Task: estimate the r2SCAN+SOC result for free carriers (electrons) in AgRh(SO4)2 in C2/m, No. 12.
Answer: thermopower at 300 K for a doping level of 1e+18 cm⁻³ -704 μV/K, thermopower at 300 K for a doping level of 1e+19 cm⁻³ -506 μV/K, thermopower at 300 K for a doping level of 1e+20 cm⁻³ -310 μV/K and thermopower at 300 K for a doping level of 1e+21 cm⁻³ -130 μV/K

Task: estimate the HSE06+SOC result for free carriers (electrons) in SrTiO3 in P4mm, No. 99.
Answer: thermopower at 300 K for a doping level of 1e+18 cm⁻³ -508 μV/K, thermopower at 300 K for a doping level of 1e+19 cm⁻³ -314 μV/K, thermopower at 300 K for a doping level of 1e+20 cm⁻³ -154 μV/K and thermopower at 300 K for a doping level of 1e+21 cm⁻³ -74 μV/K

Task: estimate the r2SCAN+SOC result for free carriers (electrons) in type-II clathrate Ge in Fd-3m, No. 227 (remark: The undoped crystal's own electrons and holes change the coefficient by 10 μV/K or more up to 10¹⁸ per cm³ at 900 K, and the second set's often at heavier doping and lower temperature too. Those values hang on the gap, and on giving electrons and holes the same relaxation time. r2SCAN usually makes a gap too narrow. In the DFT code and without spin-orbit coupling, HSE06 gives these bands a gap of 1.43 eV).
Answer: thermopower at 300 K for a doping level of 1e+18 cm⁻³ -399 μV/K, thermopower at 300 K for a doping level of 1e+19 cm⁻³ -209 μV/K and thermopower at 300 K for a doping level of 1e+20 cm⁻³ -67 μV/K

Task: estimate the HSE06+SOC result for hole-type charge carriers in ZrSe2S in P2_1/m, No. 11.
Answer: thermopower at 300 K for a doping level of 1e+18 cm⁻³ 652 μV/K, thermopower at 300 K for a doping level of 1e+19 cm⁻³ 454 μV/K, thermopower at 300 K for a doping level of 1e+20 cm⁻³ 258 μV/K and thermopower at 300 K for a doping level of 1e+21 cm⁻³ 91 μV/K

Task: estimate the HSE06 result for holes in HoAsO4 in I41/amd.
Answer: thermopower at 300 K for a doping level of 1e+18 cm⁻³ 747 μV/K, thermopower at 300 K for a doping level of 1e+19 cm⁻³ 549 μV/K, thermopower at 300 K for a doping level of 1e+20 cm⁻³ 354 μV/K and thermopower at 300 K for a doping level of 1e+21 cm⁻³ 177 μV/K

Task: estimate the r2SCAN+SOC result for hole-type charge carriers in Ag2ZrTe3 in C2/m, No. 12 (remark: The undoped crystal's own electrons and holes change the coefficient by 10 μV/K or more up to 10¹⁹ per cm³ at 600 K and up to 10²⁰ at 900 K, and the second set's often at heavier doping and lower temperature too. Those values hang on the gap, and on giving electrons and holes the same relaxation time. r2SCAN usually makes a gap too narrow. HSE06 gives these bands a gap of 0.77 eV).
Answer: thermopower at 300 K for a doping level of 1e+18 cm⁻³ 490 μV/K, thermopower at 300 K for a doping level of 1e+19 cm⁻³ 297 μV/K, thermopower at 300 K for a doping level of 1e+20 cm⁻³ 128 μV/K and thermopower at 300 K for a doping level of 1e+21 cm⁻³ 52 μV/K

Task: estimate the r2SCAN+SOC result for free carriers (electrons) in RbTl(SO4)2 in R32, No. 155.
Answer: thermopower at 300 K for a doping level of 1e+18 cm⁻³ -546 μV/K, thermopower at 300 K for a doping level of 1e+19 cm⁻³ -349 μV/K, thermopower at 300 K for a doping level of 1e+20 cm⁻³ -166 μV/K and thermopower at 300 K for a doping level of 1e+21 cm⁻³ -34 μV/K

Task: estimate the r2SCAN+SOC result for free carriers (electrons) in Mg6Sn2Si in Immm, No. 71 (remark: The undoped crystal's own electrons and holes change the coefficient by 10 μV/K or more up to 10¹⁸ per cm³ at 300 K, up to 10¹⁹ at 600 K and up to 10²⁰ at 900 K, and the second set's often at heavier doping and lower temperature too. Those values hang on the gap, and on giving electrons and holes the same relaxation time. r2SCAN usually makes a gap too narrow. HSE06 gives these bands a gap of 0.26 eV).
Answer: thermopower at 300 K for a doping level of 1e+18 cm⁻³ -451 μV/K, thermopower at 300 K for a doping level of 1e+19 cm⁻³ -300 μV/K, thermopower at 300 K for a doping level of 1e+20 cm⁻³ -152 μV/K and thermopower at 300 K for a doping level of 1e+21 cm⁻³ -41 μV/K